First-principles data

| compound | symmetry | method | magnitude of the O quadrupole coupling constant [MHz] | O NQR frequency ν_NQR (highest line) [MHz] | principal EFG component V_zz at the Te site [×10²¹ V/m²] | asymmetry parameter of the electric field gradient at Te |
|---|---|---|---|---|---|---|
| AuLaOTe | Cmme | r2SCAN | 0.212 | 0.058 | -35.1 | 0.89 |